Simulation summary

PET-OMat-S (machine-learned potential) gives Cd2HgS2Te (Imm2, orthorhombic) ((010)-plane biaxial strain: +1.5%) an energy difference ΔE with respect to the unstrained lattice of 3.068 meV per atom and a mean biaxial stress (tension positive) of 1.117 GPa.

GGA-PBEsol predicts that InAl3P2Sb2 (R3m, rhombohedral) ((0001)-plane biaxial strain: +1.5%) has an energy difference ΔE with respect to the unstrained lattice of 4.591 meV per atom and a mean biaxial stress (tension positive) of 1.866 GPa.

PET-OMat-S+D3(BJ) (machine-learned potential) gives CsK2Sb (Fm-3m) (-1% biaxial strain in the (001) plane) an energy difference ΔE with respect to the unstrained lattice of 0.625 meV per atom and a mean biaxial stress (tension positive) of -0.254 GPa.

optB88-vdW predicts that LiHg2BSe4 (I-4) (+3% biaxial strain in the (001) plane) has an energy difference ΔE with respect to the unstrained lattice of 6.781 meV per atom and a mean biaxial stress (tension positive) of 1.431 GPa.

r²SCAN+D3(BJ) predicts that platinum dioxide (P63mc, hexagonal) (+2% biaxial (0001) strain at constant perpendicular cell length) has an energy difference ΔE with respect to the unstrained lattice of 13.35 meV per atom and a mean biaxial stress (tension positive) of 9.246 GPa.

PBEsol+D3(BJ) predicts that AgAlSe2 (P-4m2) (-1.2% biaxial strain in the (001) plane) has an energy difference ΔE with respect to the unstrained lattice of 1.327 meV per atom and a mean biaxial stress (tension positive) of -0.714 GPa.

GGA-PBEsol predicts that ScAgSSe (Cm) (-3% biaxial strain in the (010) plane, other dimensions held) has an energy difference ΔE with respect to the unstrained lattice of 20.56 meV per atom and a mean biaxial stress (tension positive) of -5.929 GPa.

PET-OMAD-S (machine-learned potential) gives Mg3ZnO4 (C2/m, monoclinic) ((100)-plane biaxial strain: +0.75%) an energy difference ΔE with respect to the unstrained lattice of 1.246 meV per atom and a mean biaxial stress (tension positive) of 2.787 GPa.

GGA-PBEsol predicts that Al2PAs (R3m, rhombohedral) (+2.25% biaxial (0001) strain at constant perpendicular cell length) has an energy difference ΔE with respect to the unstrained lattice of 12.62 meV per atom and a mean biaxial stress (tension positive) of 3.989 GPa.

GGA-PBEsol gives magnesium sulfate (I-4, tetragonal) (+1% strain along the [001] axis, no transverse cell relaxation) an energy difference ΔE with respect to the unstrained lattice of -0.090 meV per atom and a stress along the uniaxial loading direction (positive for tension) of 0.233 GPa.

GGA-PBEsol predicts that RbLiCl2 (P4/nmm, tetragonal) (under uniaxial strain of +1.6% in the [001] direction) has an energy difference ΔE with respect to the unstrained lattice of 0.606 meV per atom and a stress along the uniaxial loading direction (positive for tension) of 0.569 GPa.

r²SCAN predicts that AgHg2InS4 (I-42m, tetragonal) (+3% strain along the [001] axis, no transverse cell relaxation) has an energy difference ΔE with respect to the unstrained lattice of 4.840 meV per atom and a stress along the uniaxial loading direction (positive for tension) of 2.007 GPa.

PET-OMat-S (machine-learned potential) gives YScAlN3 (P3m1, trigonal) (under uniaxial strain of -2% in the [0001] direction) an energy difference ΔE with respect to the unstrained lattice of 5.414 meV per atom and a stress along the uniaxial loading direction (positive for tension) of -7.481 GPa.

SCAN+rVV10 predicts that SiC (Cmmm) (+1.6% biaxial strain in the (001) plane, other dimensions held) has an energy difference ΔE with respect to the unstrained lattice of 6.740 meV per atom and a mean biaxial stress (tension positive) of 4.645 GPa.

r²SCAN+SOC predicts that Ag3AuSe2 (R32, rhombohedral) (under uniaxial strain of -1% in the [11-20] direction) has an energy difference ΔE with respect to the unstrained lattice of 0.155 meV per atom and a stress along the uniaxial loading direction (positive for tension) of -0.221 GPa.

SevenNet-0 (machine-learned potential) predicts that CaB2HfO6 (R-3c) (-1.2% biaxial strain in the (0001) plane) has an energy difference ΔE with respect to the unstrained lattice of 2.390 meV per atom and a mean biaxial stress (tension positive) of -2.761 GPa.

GGA-PBEsol predicts that Zn2STe (P-4m2, tetragonal) (+1.6% strain along the [001] axis, no transverse cell relaxation) has an energy difference ΔE with respect to the unstrained lattice of 0.933 meV per atom and a stress along the uniaxial loading direction (positive for tension) of 1.333 GPa.

MACE-MPA-0 (machine-learned potential) predicts that SrLi2SiTe4 (I-42m, tetragonal) (+2.4% biaxial (001) strain at constant perpendicular cell length) has an energy difference ΔE with respect to the unstrained lattice of 7.296 meV per atom and a mean biaxial stress (tension positive) of 1.504 GPa.

GGA-PBEsol predicts that Ba2LaTaO6 (R-3, rhombohedral) ((0001)-plane biaxial strain: -3%) has an energy difference ΔE with respect to the unstrained lattice of 18.54 meV per atom and a mean biaxial stress (tension positive) of -5.633 GPa.

r²SCAN+D4 gives In2O3 (C2/m) (+1.5% uniaxial strain along [100]) an energy difference ΔE with respect to the unstrained lattice of 0.948 meV per atom and a stress along the uniaxial loading direction (positive for tension) of 1.660 GPa.

HSE06+D3(BJ) predicts that Sn3TeSe8 (R-3m, rhombohedral) ([11-20], [0001] shear strain component = +1.5%) has an energy difference ΔE with respect to the unstrained lattice of 0.223 meV per atom and a stress in shear of 0.192 GPa.

SCAN predicts that Pd2In3 (P-3m1, trigonal) ((0001)-plane biaxial strain: -1.6%) (remark: doubtful: the k-mesh, or the interpolation on it, may be too coarse) has an energy difference ΔE with respect to the unstrained lattice of 7.531 meV per atom and a mean biaxial stress (tension positive) of -3.703 GPa.

r²SCAN predicts that WMo2Cr (F-43m, cubic) ((001)-plane biaxial strain: -0.75%) has an energy difference ΔE with respect to the unstrained lattice of 2.833 meV per atom and a mean biaxial stress (tension positive) of -4.381 GPa.

GGA-PBEsol predicts that Ga2At3 (I41/amd, tetragonal) ((110)-plane biaxial strain: +0.75%) has an energy difference ΔE with respect to the unstrained lattice of 0.398 meV per atom and a mean biaxial stress (tension positive) of 0.240 GPa.

PET-OMat-S (machine-learned potential) gives gallium nitride ((10-10)-plane biaxial strain: +2%) an energy difference ΔE with respect to the unstrained lattice of 10.73 meV per atom and a mean biaxial stress (tension positive) of 7.020 GPa.

PET-OMat-S (machine-learned potential) gives NaCaLaF6 (P3, trigonal) ((0001)-plane biaxial strain: -1%) an energy difference ΔE with respect to the unstrained lattice of 1.005 meV per atom and a mean biaxial stress (tension positive) of -1.185 GPa.

LDA gives Tl2PdHgCl6 (C2/m) (+4.5% shear strain between [001] and [010]) an energy difference ΔE with respect to the unstrained lattice of 1.831 meV per atom and a stress in shear of 0.531 GPa.

MACE-MPA-0+D3(BJ) (machine-learned potential) gives chalcopyrite zinc silicon phosphide ((001)-plane biaxial strain: +0.5%) an energy difference ΔE with respect to the unstrained lattice of 0.342 meV per atom and a mean biaxial stress (tension positive) of 0.571 GPa.

r²SCAN predicts that YAlO3 (Pnma) (+1.2% uniaxial strain along [100]) has an energy difference ΔE with respect to the unstrained lattice of 1.109 meV per atom and a stress along the uniaxial loading direction (positive for tension) of 2.901 GPa.

r²SCAN predicts that calcium peroxide (C2/c, monoclinic) (-4.5% biaxial (001) strain at constant perpendicular cell length) has an energy difference ΔE with respect to the unstrained lattice of 45.91 meV per atom and a mean biaxial stress (tension positive) of -13.94 GPa.

TM predicts that MgZnTe2 (P-4m2, tetragonal) (+2.4% strain along the [001] axis, no transverse cell relaxation) has an energy difference ΔE with respect to the unstrained lattice of 3.349 meV per atom and a stress along the uniaxial loading direction (positive for tension) of 1.558 GPa.

r²SCAN predicts that β-strontium cyanamide ([11-20], [0001] shear strain component = +5.4%) has an energy difference ΔE with respect to the unstrained lattice of 0.648 meV per atom and a stress in shear of 0.245 GPa.